Calculated properties

Task: estimate the DFT (PBEsol) result for the (100) surface of SrCuNiP₂ [I4̄m2] (8.0 Å film).
Answer: DOS within ~0.2 eV of E_F 0.498 states/eV per atom